Computed values

r²SCAN gives GdVO4 (space group I41/amd) an electron effective mass in the ab plane of 1.4 m_e and a c-axis electron effective mass of 1.1 m_e.